Simulation summary

With PBE, we obtain for Al-site Zn (next to 8 Al and 4 Cu) in Al$_2$Cu [#10] (on 1 of 24 sublattice sites) (remark: doubtful: it includes the strain energy of another functional's geometry) a substitution energy E$_{sub}$ of -0.08 eV.
With LDA, we obtain for Cd-site Al in CsCdBr$_3$ [#194] (on 1 of 6 sublattice sites) (remark: doubtful: it includes the strain energy of another functional's geometry) a substitution energy E$_{sub}$ of 0.40 eV.
With PET-OMat-S (machine-learned potential), we obtain for Al-site Hg (site 4 of 5) in In$_3$Al$_5$P$_8$ [#8] (on 1 of 10 sublattice sites) a substitution energy E$_{sub}$ of 2.13 eV.
With LDA, we obtain for Zn substituting for Al in Ti4InAlC2 [P-6m2] (1 in 4) a substitution energy E$_{sub}$ of 0.77 eV.
With PBE, we obtain for O-site F (site 3 of 3) in TiSi$_2$O$_6$ [#5] (on 1 of 24 sublattice sites) a substitution energy E$_{sub}$ of 1.40 eV.
Calculations on Y substituting for Lu in fluorite-type LuH2 [Fm-3m] (1 in 8) with r2SCAN yield a substitution energy E$_{sub}$ of -0.08 eV.
Calculations on Sb substituting for Ge in GeSi5 [P-1] (1 in 4) with PBE yield a substitution energy E$_{sub}$ of 0.92 eV.
With PET-OMAD-S+D3(BJ) (machine-learned potential), we obtain for Sb-site Mg in tellurantimony (Sb$_2$Te$_3$) (on 1 of 14 sublattice sites) a substitution energy E$_{sub}$ of -1.26 eV.
Calculations on In substituting for Sn in SnSeO4 [Pnma] (1 in 4) with PBEsol yield a substitution energy E$_{sub}$ of 1.05 eV.
Calculations on Mo-site W (site 1 of 3) in TiMoN$_2$ [#174] (on 1 of 9 sublattice sites) with r2SCAN yield a substitution energy E$_{sub}$ of 0.18 eV.
With LDA, we obtain for O substituting for N in rock-salt ZrN [Fm-3m] (1 in 27) (remark: doubtful: it includes the strain energy of another functional's geometry) a substitution energy E$_{sub}$ of -1.52 eV.
Calculations on Sn-site Bi in shandite-type Co$_3$InSnS$_2$ (on 1 of 4 sublattice sites) with PBE yield a substitution energy E$_{sub}$ of 0.79 eV.
With SCAN, we obtain for In-site Pb (next to 1 As and 3 Sb) in In$_3$AsSb$_2$ [#156] (on 1 of 12 sublattice sites) (remark: doubtful: it includes the strain energy of another functional's geometry) a substitution energy E$_{sub}$ of 1.02 eV.
With SevenNet-0 (machine-learned potential), we obtain for Ti substituting for Bi in a sheet of BiSbSeTe2 (1 in 4) a substitution energy E$_{sub}$ of -1.69 eV.
Calculations on As-site Sn (site 2 of 2) in In$_6$P$_3$As$_2$Sb [#156] (on 1 of 6 sublattice sites) with PBE (remark: doubtful: it includes the strain energy of another functional's geometry) yield a substitution energy E$_{sub}$ of 1.29 eV.
Calculations on K-site Rb (10-fold site) in K$_4$HgP$_2$ [#166] (on 1 of 16 sublattice sites) with PBEsol yield a substitution energy E$_{sub}$ of 0.06 eV.
With PBE+D3(BJ), we obtain for Mo-site Sc in 2H-MoS$_2$ (biaxial ε$_∥$ = +0.75% on (0001), doping level 1/8) a substitution energy E$_{sub}$ of 0.67 eV.
With MACE-MPA-0 (machine-learned potential), we obtain for P-site Se in Na3As-type Li$_3$P (on 1 of 6 sublattice sites) a substitution energy E$_{sub}$ of -1.14 eV.
Calculations on As-site S (next to 4 Al) in GaAl$_2$PAs$_2$ [#156] (on 1 of 8 sublattice sites) with PBE (remark: doubtful: it includes the strain energy of another functional's geometry) yield a substitution energy E$_{sub}$ of 0.16 eV.
With MACE-MPA-0 (machine-learned potential), we obtain for Fe substituting for Mo (site 1 of 4) in Mo4SSeTe6 [Pm] (1 in 8) (remark: doubtful: it includes the strain energy of another functional's geometry) a substitution energy E$_{sub}$ of 1.36 eV.
Calculations on Sn-site P (3-fold site) in Ge$_2$Si$_3$C$_3$Sn$_2$ [#156] (on 1 of 6 sublattice sites) with PBE yield a substitution energy E$_{sub}$ of 0.93 eV.
With r²SCAN+D3(BJ), we obtain for Ge-site Ga (site 3 of 3) in Sn$_2$Ge$_3$Si$_3$ [#156] (on 1 of 12 sublattice sites) (remark: doubtful: it includes the strain energy of another functional's geometry) a substitution energy E$_{sub}$ of 0.06 eV.
With PBEsol+D3(BJ), we obtain for Se-site Bi (next to 3 Sn) in SnZnSe$_2$ [#160] (on 1 of 14 sublattice sites) (remark: doubtful: it includes the strain energy of another functional's geometry) a substitution energy E$_{sub}$ of 0.88 eV.
With PBE, we obtain for N-site B (next to 2 Sc and 4 Zr) in Zr$_3$ScN$_4$ [#221] (on 1 of 16 sublattice sites) a substitution energy E$_{sub}$ of 2.77 eV.